First-principles data

At the vdW-DF-C09 level, Ag1 Ir2 Pt1 W4 in Pmm2 (remark: doubtful: it includes the strain energy of another functional's geometry) shows an E_f of -0.05 eV/atom. According to PET-OMat-S (machine-learned potential), Ag3 Ca4 Cu3 Ga2 in R-3m (1/1 SL) has an elastic constant C44 of 19.88 GPa, a ν_H of 0.301, a polycrystalline longitudinal sound velocity of 4.054 km/s, a v_t (polycrystal) of 2.161 km/s and a θ_D from elastic constants of 263.6 K. According to SCAN+rVV10, Ag1 Al2 Cu1 O4 in R-3m (2/2 SL) (remark: doubtful: it includes the strain energy of another functional's geometry) has an E_f of -2.35 eV/atom. At the r2SCAN-L level, F6 Fe1 Na2 Zn1 in C2/m (1/1 SL) shows a magnetic moment of 0.40 μB per atom. At the r²SCAN level, N2 Nb1 Ta1 in Pmma (3/3 SL) shows a D(E) averaged from about 0.4 eV below to about 0.4 eV above E_F of 0.176 states/eV per atom. At the LDA level, CuAl5 in P4/mmm shows a V/N of 14.8 Å³/atom. According to MACE-MPA-0 (machine-learned potential), Co2 Ge1 Si1 Zr1 in Cmmm (1/1 SL) has an E_f of -0.65 eV/atom. According to rSCAN, Ge2 Ni3 Pd1 in P4mm has a D(E) averaged from about 0.4 eV below to about 0.4 eV above E_F of 0.259 states/eV per atom. At the GGA-PBEsol level, Al2 Ni1 Pd1 Tc2 Ti2 in P-4m2 (2/2 SL) shows an E_f of -0.60 eV/atom. According to HSE, RhPtAg in P2/m (1 + 1 superlattice) has a D(E) averaged from about 0.4 eV below to about 0.4 eV above E_F of 0.825 states/eV per atom, an isotropic shear modulus μ (Hill approximation) of 66.06 GPa, a Hill-averaged Young's modulus of 176.7 GPa, a ν_H of 0.337, a polycrystalline longitudinal sound velocity of 4.274 km/s and a v_t (polycrystal) of 2.119 km/s. At the r²SCAN level, Co2 Ir1 Pt1 Zr8 in P422 (1/1 SL) shows an E_f of -0.48 eV/atom. At the HSE12s level, C1 Cu1 In1 Tb1 Y1 in Pmmm (3/3 SL) shows a D(E) averaged from about 0.4 eV below to about 0.4 eV above E_F of 0.521 states/eV per atom, a spin polarisation in the vicinity of the Fermi level of 0.11 % and a largest local spin magnetic moment μ_spin of 6.043 μ_B.